Simulation summary

Al3InP2As2 [Pmm2], ε_biax = -1.5% in the (010) plane by PBEsol → orientationally averaged effective hole mass (harmonic average) 0.259 m₀, strain energy 4.796 meV/atom, ⟨σ_∥⟩ (tension positive) -2.238 GPa
ScN [P6_3/mmc], +2.25% shear deformation between [0001] and [1-100] by vdW-DF-cx → orientationally averaged effective hole mass (harmonic average) 0.333 m₀, strain energy 2.750 meV/atom, shear stress 2.975 GPa
AlGaN2 [P3m1], +1% uniaxial deformation along [0001] by LDA → orientationally averaged effective hole mass (harmonic average) 0.610 m₀, strain energy 1.231 meV/atom, applied uniaxial stress (σ > 0 for tension) 3.681 GPa
Pb4ZrGe5 [I-4] by PBEsol (remark: doubtful: the gap is so narrow that the bands may be inverted) → orientationally averaged effective hole mass (harmonic average) 1.276 m₀